We ran HSE06 on a nanosheet of HfPtS3Se (remark: doubtful) and found that its electron affinity is 5.0 eV. We ran HSE06 on CdHg2STe2(100) in Imm2, No. 44 (8.9 Å thick) and found that its electron affinity is 4.4 eV. When the (101) surface of Pb2SeTe in P4/nmm (8.4 Å film) is calculated with r2SCAN+rVV10, the electron affinity is 3.8 eV. We ran HSEsol on CaLa2ThN4(100) in I4/mmm, No. 139 (10.2 Å thick) and found that its electron affinity is 1.3 eV. When β-OsP4(001) in P-1, No. 2 (11.7 Å thick) is calculated with HSE06, the electron affinity is 4.5 eV. We ran HSEsol on Va_Se^0 (next to 2 Pd and 1 Sn) in a sheet of PdSnSe4 (supercell of 36 atoms) (remark: doubtful) and found that its electron affinity is 5.4 eV. We ran HSE06 on PdTl2F6(110) in Fm-3m, No. 225 (9.0 Å thick) and found that its electron affinity is 4.7 eV. When a nanosheet of Al2S2Se in C2/m, No. 12 (2-layer stack) is calculated with r2SCAN+D4, the electron affinity is 3.5 eV. When a sheet of W2S3Te in P2/m (2 layers) is calculated with r2SCAN+D3(BJ), the electron affinity is 4.5 eV. We ran PBEsol on the (110) surface of Al2CO in I-42d (4.7 Å film) and found that its electron affinity is 4.4 eV. When the (100) surface of GeO2 in Pnma (9.7 Å film) is calculated with PBEsol+D3, the electron affinity is 4.2 eV. We ran r2SCAN+rVV10 on a nanosheet of ZnS2C2O6F6 in R-3, No. 148 (2-layer stack) and found that its electron affinity is 1.5 eV. We ran HSE06 on the (11-20) surface of LaCu2InO4 in P-3m1 (3.6 Å film) and found that its electron affinity is 2.6 eV. When CoPTe(100) in Pca21, No. 29 (11.6 Å thick) is calculated with mBEEF, the electron affinity is 4.8 eV. We ran HSE06 on a nanosheet of In2ZrI6 in R-3, No. 148 (number of layers: 1) and found that its electron affinity is 3.9 eV. When the (001) surface of BaAu2SiSe4 in I222 (8.2 Å film) is calculated with r²SCAN, the electron affinity is 3.5 eV. When a sheet of LaHBr2 in P63/mmc (1 layer) is calculated with rev-vdW-DF2, the electron affinity is 3.5 eV. In experiments on V2O5 (Pmmn), the electron affinity is 6.46 eV. When a nanosheet of V2O5 in P21/c, No. 14 (2-layer stack) is calculated with N12, the electron affinity is 6.4 eV. We ran PBEsol on the (100) surface of SrGeV2O8 in C2/m (12.6 Å film) and found that its electron affinity is 5.3 eV. We ran PBEsol on a slab cut parallel to the (0001) plane of Ba2NiF6 (roughly 9 angstroms thick, using the ordered phase's crystallographic axes) and found that its electron affinity is 2.2 eV. We ran HSE06 on TiSe2(001) in Fd-3m, No. 227 (10.0 Å thick) and found that its electron affinity is 5.3 eV. We ran SCAN+rVV10 on a nanosheet of HgGaTeI (remark: doubtful) and found that its electron affinity is 3.9 eV. When the (001) surface of Pb4CdS5 in Immm (10.3 Å film) is calculated with HSE12s, the electron affinity is 4.2 eV. When a nanosheet of 4H-PbI2 in P63mc, No. 186 (2-layer stack) is calculated with r2SCAN+rVV10, the electron affinity is 3.8 eV.